Computed values

HSE06 run on VNbF6(0 1 1) surface (space group P-1), terminated by F over 2 F, from the bulk band edges finished: E_vac − E_VBM = 5.68 eV
r2SCAN run on ordered CuInSe0.5S1.5(2 0 -1) surface (space group C2), terminated by Cu over Se, from the bulk band edges finished: E_vac − E_VBM = 5.10 eV
HSE06 run on CaGeO3 wollastonite(0 1 -1) surface (space group P-1), terminated by O over O and O, from the bulk band edges finished: E_vac − E_VBM = 8.33 eV
r2SCAN run on Nb2Ca2O7(1 0 0) surface (space group P21), terminated by O over Nb, O and NbO, from the bulk band edges finished: E_vac − E_VBM = 6.66 eV
r2SCAN+rVV10 run on SrNi(CN)4·5H2O(0 1 0) surface (space group C2/m), terminated by 2 H over 2 H and 2 N, from the bulk band edges finished: E_vac − E_VBM = 6.28 eV
r2SCAN run on V3RbO8(0 0 1) surface (space group P21/m), terminated by Rb over 2 O, from the bulk band edges finished: E_vac − E_VBM = 6.07 eV
r2SCAN run on Co3S4 (space group Fd-3m), (311) surface, ending in 3 S over S, from the bulk band edges finished: E_vac − E_VBM = 5.78 eV
HSE06 run on CrBa2O4(0 0 1) surface (space group P21/c), terminated by Ba over O, pattern: 1 of 2 that end so, from the bulk band edges finished: E_vac − E_VBM = 3.33 eV
r2SCAN+U run on NbMnF6(1 0 1) surface (space group P-1), terminated by F over 2 F, from the bulk band edges finished: E_vac − E_VBM = 5.17 eV
r2SCAN run on half-Heusler RhHfSb(1 0 0) surface (space group F-43m), terminated by a half layer of Rh over HfSb, from the bulk band edges finished: E_vac − E_VBM = 4.28 eV
HSE06 run on VCr3AlS8(12-32) surface (space group R3m), terminated by CrS2 (out of CrVS4) over CrS2 (out of Cr2S3) and Al, from the bulk band edges finished: E_vac − E_VBM = 6.47 eV
r2SCAN+rVV10 run on Sn2Se3(0 0 1) surface (space group Pnma), terminated by Se over Sn, from the bulk band edges finished: E_vac − E_VBM = 5.21 eV
HSE06 run on Ru2Ge3(1 0 0) surface (space group Pbcn), terminated by Ge over Ge and Ru, from the bulk band edges finished: E_vac − E_VBM = 4.72 eV
HSE06 run on Bi12SnO20 (space group I23), (100) surface, ending in 2 O over 2 O and 4 Bi, from the bulk band edges finished: E_vac − E_VBM = 5.24 eV
r2SCAN run on Pr3RuO7 (space group Amm2), (100) surface, ending in Pr2O3 over 2 O, from the bulk band edges (remark: 4f levels left out) finished: E_vac − E_VBM = 4.15 eV
HSE06 run on Mg2Si (space group Fm-3m), (110) surface, ending in half a plane of Mg2Si over Mg2Si, from the bulk band edges finished: E_vac − E_VBM = 3.91 eV